Calculated properties

amorphous Zn2SiO4, reaction Si-O + CH3OH → Si-OCH3 + H-O of one molecule with one Si-O bond, at one 1.65 Å bond picked as typical, with the attacked Si bonded to 4 O, and the leaving O to 1 Si and 2 Zn at angles of 90° and 161° to the bond; transition-state theory on r2SCAN+rVV10 (remark: not checked against measurements; a learned potential made the glass; other bonds change too; may be several orders of magnitude too high; the search is unsure in glasses with a metal; the attacked bond doesn't fully break; includes a lasting rearrangement of the glass; no tunnelling or back reaction); log10 of the reaction rate per bond in s⁻¹ at 25 °C, in equilibrium with the gas at 1 bar -39.7
polar orthorhombic (Pca21) ZrO2 with Sc on 12.5% of the cation sites and Mo on 6.25% of the cation sites, stress-free, one quasi-random Zr26Sc4Mo2O64 cell, single domain, axis 1 the long one and 3 along the polarization as counted from fluorite; r2SCAN+rVV10 (remark: not checked against measurements); C44 81 GPa; C55 72 GPa; C66 109 GPa
Pt(MeCp)Me3 on bare Ta(110), coverage 0.81 per nm², reacted: split into PtC8H13 (on Ta) and CH3 (on Ta), 4 Pt-C bonds opened; r2SCAN+rVV10 (remark: this method missed its lab check; other products may be lower); reactive adsorption energy E_ads vs. gas-phase adsorbate (more negative = stronger binding) -5.96 eV
one In atom on free-standing pristine monolayer 1H-WSe2, at 4% biaxial tension; HSE06+rVV10 on r2SCAN+rVV10 geometries (remark: not checked against measurements); penetration barrier through the sheet from the landing site 3.46 eV
wurtzite zinc oxide, Li dopant on a Zn site adjacent to a Li dopant on a Zn site (Li_{Zn}–Li_{Zn}), charge -1, spin 1/2, about C1 symmetry, nucleus: Zn with 4 O at 1.93 to 1.99 Å, 3.55 Å from the atom with the most spin; HSE06 (remark: the isotropic part lacks core polarization); isotropic hyperfine coupling constant of ⁶⁷Zn -1.75 MHz; ⁶⁷Zn anisotropic hyperfine constant b (A∥ = a + 2b) -0.10 MHz
triniobium aluminide (Pm-3n, No. 223), free-standing 1.76 nm thick (100) film, 13-layer slab, Al/Nb-terminated on both sides; RPBE on rescaled r2SCAN geometries (remark: functionals differ widely on its moments); largest local magnetic moment on any atom 0.00 μ_B
gaseous SiH2(NCMe), name: (acetonitrile)dihydridosilicon; binary-encounter-Bethe (BEB) theory on G0W0 levels//ωB97X-D3(BJ) (remark: this method missed its lab check); maximum total EI cross section 11.8 Å²
interstitial H in amorphous In-Al oxide (In:Al = 2:1), mean over sites, Fermi level at the conduction band minimum, against ½H2; HSE06 (remark: a learned potential made the glass; not checked against measurements); formation energy in charge state +1 -0.61 eV; formation energy E_form at net charge -1, using only hydride-type structures at net charge -1 0.97 eV
hydroxylated α-cristobalite SiO2(101) (single silanols, 4.9 OH/nm²), band of the skeletal bend at CH bonded to two C and Hf (mixed with the bend of CH bonded to two C and Hf; skeletal bend at Hf bonded to 11 C and O; the higher in wavenumber of 2 such; 4 modes per cell) at the reacting site after the step O-H* + HfCp2Me2 → O-Hf(C5H5)2Me* + CH4, simulation cell of 1.6 nm²; rev-vdW-DF2 (remark: such values missed their lab check in r2SCAN+rVV10; the product may have lower forms); harmonic freq. (intensity-weighted avg.) 833 cm^-1
freestanding Hf0.5Zr0.5O2 membrane with (001) faces and 6 cation layers, derived from the polar oIII polymorph (Pca2_1), polar c axis, alternating Hf and Zr planes, 1×2 supercell, 1 F⁻ adsorbed on the positive surface and 1 O replaced by F on the negative surface per 53 Å² cell; r2SCAN on r2SCAN+rVV10 geometries (remark: not checked against measurements; includes the effect of the field from its faces' net charge; rough, as the bare film leaves this phase); energy of reaction of HF with the clean slab to give surface charges and H2O, per charge pair (negative if downhill) -0.347 eV
surface reaction IrO(chd)(ads) → IrO(ads) + chd(ads) on Ir(100), chd: 1,3-cyclohexadiene; harmonic transition-state theory on RPBE//rev-vdW-DF2 (remark: the barrier may be far too high, as the path may not begin at the reactant's lowest pose; DFT didn't follow the whole path; the saddle is mainly another motion than the bond's breaking); log10 kf(200 °C) in s⁻¹ -5.5; log10 kf(300 °C) in s⁻¹ -2.4; log10 kf(400 °C) in s⁻¹ -0.1; log10(k_rev/s⁻¹) at 300 °C, per site at unit coverages -14.0
LaAlO3 in non-crystalline form, reaction Al-O + H2S → Al-SH + H-O of one molecule with one Al-O bond, at one 1.73 Å bond picked for a low transition state, with the attacked Al bonded to 4 O, and the leaving O to 2 Al and 1 La at angles of 114° and 138° to the bond, at the transition state; r2SCAN+rVV10 (remark: a learned potential made the glass; other bonds change too; the attacked bond doesn't fully break); imaginary-mode wavenumber with the rest of the host held rigid 207 cm^-1; Al–O distance for the scissile bond (attacked to departing atom) 1.79 Å; separation between the Al under attack and the incoming molecule's S 2.77 Å; distance between the S of the molecule and the transferred H 1.35 Å; distance between the leaving O and the transferred H 1.90 Å
the reaction CH3CH2OH* → CH2CH2OH* + H* on Mo(110) precovered with 4.5 N(CH3)2 per nm², 1.12 nm² cell; RPBE//rev-vdW-DF2 (remark: the layer rearranges into a higher form than its reference, and a lower one may exist; the reactant is unbound in this method, so this means little); forward activation barrier from the adsorbed reactant 1.21 eV
3C-silicon carbide (F-43m, No. 216), Re dopant on a C site (Re_{C}), charge state +1, 2 unpaired electrons, off-center Re; PBEsol (remark: from a small supercell, whose images affect the defect strongly); minimum principal value of the onsite force-constant tensor Φii of the rhenium atom 14.0 eV/Å²; middle eigenvalue of the on-site force-constant matrix of Re 34.6 eV/Å²; on-site force constant of Re along the stiffest direction 34.6 eV/Å²
Mg-doped tetragonal (P42/nmc) Hf0.75Zr0.25O2 with Mg on 6.25% of cation sites and compensating vacancies on 3.12% of O sites, σ = 0, single SQS configuration, Hf23Zr7Mg2O62; r2SCAN+rVV10 (remark: not checked against measurements; the tetragonal cell is distorted, and is tetragonal only on average); calculated band gap (counting any defect levels) 4.70 eV
hydroxylated monoclinic ZrO2(001), with 7.5 bridging OH per nm², surface O atom (bonded to H and 2 Zr, and to Ti of the adsorbate; 0.1 Å above the adsorbate-free surface's top heavy atom) beside the adsorbed product of the step O-H* + Ti(OiPr)4 → O-Ti(OiPr)3* + iPrOH, coverage 0.93 per nm²; r2SCAN+rVV10 (remark: the product may have lower forms); r(O-H) 0.96 Å; shortest O–Zr bond 2.21 Å; longest O–Zr bond length 2.34 Å; surface–adsorbate O–Ti bond length 2.11 Å
am-In2O3, H atom (neighbours In at 1.82 Å (which has 3 O), In at 2.04 Å (4 O); nearest O at 2.64 and 2.67 Å; H at 2.29 Å) at an O vacancy holding two H (charge 0; as two H on metals; the missing O was bonded to 3 In; nearest metals In at 2.2 Å, In at 2.3 Å, In at 2.4 Å, In at 3.2 Å and In at 3.2 Å); r²SCAN (remark: such values missed their lab check, which had only other elements; a learned potential made the glass); ²H C_Q 0.066 MHz; quadrupole asymmetry parameter η 0.10
transition state of the gas-phase protolysis Ir(CH2CHCHCH2)Cp + N2H4 → Ir(CH2CHCHCH2)(NH2NH) + CpH, along the singlet reaction coordinate; ωB97X-D3(BJ); Ir···C separation in the bond undergoing cleavage 2.37 Å; Mayer bond order for the Ir-C bond being cleaved 0.84; H···N separation in the bond undergoing cleavage 1.30 Å; Mayer bond order for the H-N bond being cleaved 0.37; forming Ir–N bond length 2.08 Å; Mayer bond order between the bond-forming Ir and N atoms 0.95
GaAs (001) (beta2(2x4) reconstruction, otherwise clean), reaction PH3(g) + Cl* → PH2* + HCl(g) (exchange with a surface group; the molecule's H atom bonds to the surface group's Cl atom, and the rest of the molecule stays on the surface) at a surface Ga atom at the trench's edge, co-adsorbed H on an adjacent As, slab supercell with 2.55 nm² surface area per side; rev-vdW-DF2//r2SCAN+rVV10 (remark: not checked against measurements; a higher saddle may lie on the way; the barrier may be largely the molecule's release from another site); Ea (relative to the adsorbed state) 1.89 eV; transition state energy with respect to the isolated reactants 1.12 eV; reverse barrier height with respect to the products in their adsorbed state 0.38 eV
the reaction Ru(C6H6)(chd)* → Ru(C6H6)* + chd* on Ru(10-11), chd: 1,3-cyclohexadiene; RPBE//rev-vdW-DF2 (remark: the path may rise further; only an estimate, as no saddle converged); forward activation barrier from the adsorbed reactant 1.55 eV; saddle-point energy with respect to the gaseous reactant 1.41 eV
(2 3 1) fault in CsCl-type OsAl whose displacement vector moved from the antiphase value 1/2[1 -1 1] to roughly [0.65 -0.62 0.57]; LAK + Landauer transport (remark: the same calculation in r2SCAN missed its lab check on pure metals' clean boundaries; it slid to another displacement vector as it relaxed); Sharvin-corrected specific resistance 1.44 fΩ m²; average reflection probability R 65.9 %; area-normalised Landauer conductance, G/A 0.4589 ×10¹⁵ S/m²
SiHMe3 adsorbed on bare monoclinic HfO2(001), molecular adsorption, coverage 0.95 nm⁻²; r2SCAN+rVV10 (remark: the surface is metastable, as it has a lower form; at best metastable, as a reacted form is lower in r2SCAN+rVV10); Bader charge on the adsorbate (net, positive for electron loss) 0.06 e; vacuum level shift ΔE_vac due to adsorption -0.86 eV
aqueous cleavage of the Si-N bond of Si(OSi(OH)3)(OH)2-NHSiH3 (a cluster model of nitride with silica on it) by F⁻ with NH4⁺, 3 extra explicit H2O, [preassociated etchant] = 1 M, associative mechanism; LC-ωPBE-D3(BJ)/SMD//B3LYP-D4 (remark: this method missed its lab check); Gibbs free energy of association of the separated reactants into the reactant complex at 25 °C 3.3 kJ mol⁻¹; Gibbs free energy of the first transition state (Si-F bond formation) relative to the separated reactants at 25 °C 48.2 kJ mol⁻¹; ΔG for forming the first intermediate, an adduct, from the separate reactants at 25 °C 16.5 kJ mol⁻¹; G(TS2) − G(separated reactants) for H transfer at 25 °C 39.6 kJ mol⁻¹; relative Gibbs energy of the adduct INT2 (25 °C, separated reactants as zero) 15.2 kJ mol⁻¹; Gibbs free energy of the third intermediate (adduct) relative to the separated reactants at 25 °C 32.2 kJ mol⁻¹
step CH3NC(CH2)NCH2* → CH3NC(CH2)N* + CH2* on the θ phase of CuAl2, (101) facet, Al/Cu-terminated; harmonic transition-state theory on optB88-vdW//rev-vdW-DF2 (remark: the same calculation in rev-vdW-DF2 missed its lab check on barriers; a lower minimum than the products' lies just after the saddle); log10(k_rev/s⁻¹) at 300 °C, per site at unit coverages -1.1
ligand exchange Ir(hfac)(CO)2 + Al(CH3)3 → Ir(CH3)(CO)2 + Al(hfac)(CH3)2 in the gas phase, hfac: hexafluoroacetylacetonate; ωB97M-V//ωB97X-D3(BJ); Eckart tunnelling factor κ at 100 °C for the highest TS 1; Eckart tunnelling factor κ at 200 °C for the highest TS 1; Eckart tunnelling factor κ at 300 °C for the highest TS 1; Eckart tunnelling factor κ at 400 °C for the highest TS 1
rhombohedral barium titanate, Bi dopant on a Ti site (Bi_{Ti}), Δμi = 0 for all elements, relative to the elemental phases; HSE06 (remark: a hybrid suits this metal reservoir poorly; not checked against measurements); formation energy ΔEf with the Fermi level at the center of the bandgap 8.04 eV; equilibrium charge state for a mid-gap Fermi level 1 e; formation energy at the VBM for charge state +1 5.96 eV; formation energy at the VBM for charge state -1 10.18 eV
bare Ge(100) p(2×2) surface with tilted dimers, reacted Si2Cl6 (split into Cl5Si2 (on Ge) and Cl (on Ge)), coverage = 0.78/nm2; r2SCAN on r2SCAN+rVV10 geometries (remark: other products may be lower); adsorbate-induced VL shift vs. the surface before adsorption 0.22 eV
TaN (P-62m), C trapped at a vacancy of Ta, the lowest of the inequivalent Ta sites, C next to 1 N, host N displaced off the lattice sites, including the vacancy's formation, C taken from diamond, removed Ta referred to the pure element; r²SCAN (remark: not checked against measurements; a site further from the vacancy may bind it more); dissolution energy neglecting zero-point vibrations 5.91 eV
amorphous 1:4:1 indium-gallium-zinc oxide, In atom (bonded to 5 O; 3.81 Å from the defect) at interstitial H (charge -1; as a hydroxyl; nearest metals Ga at 2.4 Å, Ga at 2.5 Å, In at 2.5 Å, Ga at 3.3 Å and Ga at 3.5 Å); r²SCAN (remark: such values missed their lab check, which had only other elements; a learned potential made the glass; the structure isn't a minimum in HSE06; metals trap two of the electrons, and in HSE06 such forms are almost never as stable as charge +1; includes a lasting rearrangement of the glass; the sign means little, as η is near 1); C_Q (e²qQ/h) of ¹¹⁵In 169 MHz; quadrupole asymmetry parameter η 0.97
non-crystalline In-Ga oxide of metal composition In:Ga = 1:1, O atom (bonded to 3 Ga; 3.76 Å from the defect) at an O vacancy holding one H (charge +1; as H on metal; the missing O was bonded to 1 In and 2 Ga; nearest metals Ga at 1.9 Å, In at 2.3 Å, Ga at 2.8 Å, In at 3.5 Å and In at 3.6 Å); r²SCAN (remark: such values missed their lab check; a learned potential made the glass); C_Q (e²qQ/h) of ¹⁷O 4.92 MHz; quadrupole asymmetry parameter η 0.65
HfAl2O5 in non-crystalline form, reaction Al-O + HCl → Al-Cl + H-O of one molecule with one Al-O bond, attack at Al with 5 O nearest neighbors, breaking a typical 1.8 Å bond to O, which has 2 Al and 1 Hf neighbors and bond angles of 101° and 103° with that bond; PBE0-D3(BJ) on r2SCAN+rVV10 geometries (remark: a learned potential made the glass); calculated band gap at Γ of the host cell before the molecule is added 6.58 eV
Al2O3 on Al0.25Ga0.75N(0001), N atom (bonded to 2 Al at 1.92 to 1.99 Å and 2 Ga at 1.94 to 1.96 Å; 3.2 Å from the defect's centre; 0.8 Å into the Al0.25Ga0.75N from the interface at the N face (000-1) of Al0.25Ga0.75N) at an N dangling bond (backed by three Ga) with O in place of the N (charge 0; 1.2 Å into the Al0.25Ga0.75N from the interface at the N face (000-1) of Al0.25Ga0.75N) in a stack; r2SCAN ΔSCF on HSE06 geometries (remark: atoms' shifts narrowly missed their lab check; one small model of the interface; the glass has partly ordered); N 1s core-level shift (CLS) referenced to the same atom in the defect-free cell 0.09 eV